thortveitite (Sc2Si2O7) (space group C2/m, #12)
functional: HSE
remark: doubtful: it includes the strain energy of another functional's geometry
formation energy: -3.38 eV per atom

AgF, sheet
functional: LAK
formation energy: -1.30 eV per atom

NiAuCu3In (space group P3m1)
functional: r²SCAN
formation energy: 0.03 eV per atom

orthorhombic Sr2PdPt5Al4 (space group Cmmm, #65)
functional: PET-OMat-S (machine-learned potential)
formation energy: -0.99 eV per atom